amorphous In-Ga-Zn oxide (In:Ga:Zn = 3:1:2), O atom (bonded to 2 In and 2 Zn; 3.30 Å from the defect) at an O vacancy (charge +2; the missing O was bonded to 1 In, 1 Ga and 2 Zn; nearest metals Zn at 2.0 Å, Zn at 2.3 Å, In at 2.6 Å, Ga at 2.6 Å and In at 3.3 Å) by LAK on r²SCAN geometries (remark: such values missed their lab check; a learned potential made the glass; the sign means little, as η is near 1) -> C_Q (e²qQ/h) of ¹⁷O -1.16 MHz
bare Si(100) in the p(2×2) buckled-dimer reconstruction, C atom (in C4H10Al; bonded to 3 H and C; one of 2 alike) of reacted AlEt3 (split into C4H10Al (on Si) and C2H5 (on Si)), coverage 0.85 per nm² by r²SCAN ΔSCF on r²SCAN+rVV10 geometries (remark: its lab check passed, but had no case like this; other products may be lower) -> C 1s BE (vs. E_vac of the adsorbate-free surface, one-point calibration to experiment) 289.42 eV